DFT results

According to r2SCAN+SOC, Ga replacing Sb in Sc₄CuC₂Sb in P-6m2 (site fraction 1/4) (remark: doubtful: it includes the strain energy of another functional's geometry) has a substitution energy of 0.32 eV.

At the PET-OMAD-S (machine-learned potential) level, I replacing Se (site 3 of 5) in ordered GeS₀.₁₂₅Se₀.₈₇₅ in Pm (site fraction 1/14) (remark: doubtful: it includes the strain energy of another functional's geometry) shows a substitution energy of 0.39 eV.

According to rVV10, Nb replacing Mo (site 2 of 4) in ordered MoS₀.₂₅Se₀.₂₅Te₁.₅ in P1 (site fraction 1/16) (remark: doubtful: it relaxed to a cell whose proportions differ from the given one's by over 8%) has a substitution energy of -1.11 eV.

At the DFT-PBEsol level, Pb substituting for Ta in Ta2NbN3 in P63/mmc (1 in 16) shows a substitution energy of 6.54 eV.